Computed values

HSE06 run on CaPdAg4 in F-43m finished: bulk modulus B0 = 75 GPa
r2SCAN+rVV10 run on Co3InN in Pm-3m finished: electronic DOS in a window of about ±0.4 eV centered on the Fermi energy = 0.396 states/eV per atom, near-EF spin polarization = -52.13 %, largest atomic spin magnetic moment = 1.119 Bohr magnetons
r2SCAN+SOC run on Sc2ZrIn in Pmm2 finished: average volume per atom = 23 Å3/atom
M11-L run on Sr3Sc2O5Te in P4/mmm finished: strong optical absorption onset E_onset at 10 μm⁻¹ = 4.130 eV, optical reflectivity at a wavelength of 589 nm = 14.42 %, refractive index at a wavelength of 589 nm = 2.224, absorption index k at 589 nm = 0.000, refractive index at a wavelength of 193 nm = 2.428, absorption index k at 193 nm = 1.686
PET-OMat-S (machine-learned potential) run on BaNiIn in P-6m2 finished: formation energy = -0.1 eV atom⁻¹
PET-OMat-S (machine-learned potential) run on Al4N3P in Cm, +2.25% shear strain between [010] and [100] finished: strain energy per atom = 1.825 meV per atom, σ_shear = 1.955 GPa
r2SCAN run on Zn2YSnN in P4/mmm finished: electronic DOS in a window of about ±0.2 eV centered on the Fermi energy = 0.121 states/eV per atom, isotropically averaged Drude plasma energy = 3.500 eV, unscreened plasma energy in the basal plane = 3.928 eV, bare c-axis plasma frequency ωp,c = 2.429 eV, orientation-averaged ρλ product = 36.68 10⁻¹⁶ Ω m², ρ0λ within the basal plane = 29.27 10⁻¹⁶ Ω m²
LDA run on HfTi4Mn in C2/m finished: electronic DOS in a window of about ±0.2 eV centered on the Fermi energy = 0.886 states/eV per atom